DFT results

| formula | space group | system | method | remark | net magnetization [μB/atom] |
|---|---|---|---|---|---|
| MnCo2Al | Fm-3m | (110) surface, 4.0 Å film | HSE06 hybrid DFT | - | 1.65 |
| cobalt platinum fluoride (CoPtF₆) | R3̄, #148 | (101̄0)-oriented surface, 7.2 Å film | DFT (PBEsol) | - | 0.47 |
| MnPt4Ni5 | P4/m | (110) surface, 8.4 Å film | EV93 | - | 0.89 |
| lithium vanadium titanium selenide (LiVTiSe₄) | Cm, #8 | (010)-oriented surface, 3.5 Å film | HSE06 hybrid DFT | - | 0.29 |
| GdP | - | (001) film, about 8 Å thick, with Zr for the outermost Gd | WC | - | 1.15 |
| Mg2PbMnO6 | R3 | - | PBEsol+SOC | - | 0.30 |
| intermetallic Hf₂NiAg₃ (110) surface | P4mm, #99 | 4.8 Å film | DFT (PBEsol) | - | 0.00 |
| intermetallic Ir₂CoPt (110) surface | P4mm, #99 | 3.8 Å film | vdW-DF-C09 | - | 0.38 |
| calcium vanadium oxide (CaV₃O₈) | C2/m, #12 | (110)-oriented surface, 4.7 Å film | HSE06 hybrid DFT | - | 0.08 |
| potassium copper oxide (K₂CuO₂) | - | (110) film, about 11 Å thick (on the ordered crystal's own axes), with Hg for the outermost Cu | HSE06 hybrid DFT | - | 0.10 |
| intermetallic FePt₂Ni (100) surface | I4̄m2, #119 | 9.3 Å film | HSE06 hybrid DFT | - | 1.31 |
| silver nickelate (100) surface | C2/m, #12 | 10.4 Å film | r2SCAN+rVV10 | - | 0.25 |
| Al₄Co₆Ga₂InZn | C2/m, #12 | - | DFT (PBEsol) | - | 0.11 |
| intermetallic UAu₂Al₂ | Cmme, #67 | - | HSE06 hybrid DFT | not the ground state | 0.64 |
| FeNiCu2 | P4mm | (110) surface, 5.3 Å film | DFT (PBEsol) | - | 0.86 |
| intermetallic FePt₃Cu₂ (010) surface | Cmmm, #65 | 17.5 Å film | r2SCAN meta-GGA | - | 0.74 |
| ThCr2Si2-type GdIr₂Si₂ (100) surface | - | 8.1 Å film | r2SCAN meta-GGA | not the ground state | 1.47 |
| copper ruthenium oxide (Cu₂Ru₃O₈) | C2/m, #12 | (100)-oriented surface, 4.7 Å film | PBEsol+SOC | - | 0.08 |
| intermetallic VCo₃Ga₂ (110) surface | P4/mmm, #123 | 5.7 Å film | DFT (PBEsol) | - | 0.16 |
| Mn2ZrGe2 | I4/mmm | (100) surface, 3.8 Å film | DFT (PBEsol) | doubtful: this method may have relaxed the cell to another structure than the given one | 0.95 |
| FeIr3Ga2 | P4/mmm | (101) surface, 8.5 Å film | DFT (PBEsol) | - | 0.63 |
| intermetallic MnCo₃Al₂ | P4/mmm, #123 | - | DFT (PBEsol) | - | 0.70 |
| orthorhombic perovskite O₃RhSm (001) surface | - | 8.0 Å film | DFT (PBEsol) | - | 1.00 |
| PuRu | Pm-3m | (110) surface, 7.0 Å film | DFT (PBEsol) | doubtful | 2.21 |